| Compound | Method | Remark | Largest atomic moment [μB] | Magnetisation [T] | Size of the spin polarisation at Fermi level [%] | Lead of parallel spins over the best other order [meV per magnetic atom] |
|---|---|---|---|---|---|---|
| antiperovskite Ce3AlN | r²SCAN | the magnetic order is undecided | 0.77 | 0.26 | 58 | 0.0 |